r²SCAN+rVV10 gives PbC10N2H8Br2 (space group C2/m) a shear modulus of 7.4 GPa, a Young's modulus of elasticity of 19.6 GPa, a negative ratio of transverse to axial strain of 0.32, a density of 2.83 g/cm³, a modulus of hydrostatic compression of 14.2 GPa and a universal elastic anisotropy index of 27.
r²SCAN predicts that orthorhombic Au6PdMg5 (space group Immm) has an atomic volume of 17.1 Å³/atom.
r²SCAN+rVV10 shifted to the HSE06 gap gives trigonal Cd2PbCl6 (space group P-31m) a refractive index perpendicular to the c axis at 589 nm of 1.99 and a refractive index along the c axis at 589 nm of 1.98.
r²SCAN predicts that trigonal InRh3Y2 (space group P-3m1) has a plasma energy ħω_p of 2.94 eV, a root mean square (RMS) electron velocity on the Fermi surface of 4.38 ×10⁵ m/s, an interconnect figure of merit ρλ of 27.5 ×10⁻¹⁶ Ω m², a lowest Drude plasma frequency of 2.86 eV, a largest intraband plasma frequency of 2.98 eV and a figure of merit ρλ along the optimal transport axis of 26.7 ×10⁻¹⁶ Ω m².